First-principles data

Formula  Space group  System  Method  Calculated band gap [eV]  experiment
cubic BAs  F-43m  -  r²SCAN0  2.62  band gap 1.82 eV (zincblende)
RbTaSICl$_{3}$  P1  -  DD-RSH-CAM  4.00  -
Lu$_{3}$N$_{2}$  P$\bar{3}$m1  cell parameters taken from Sc$_{3}$N$_{2}$  optB88-vdW  0.00  -
HgGeSb$_{2}$  R$\bar{3}$m  -  HSE06  0.00  -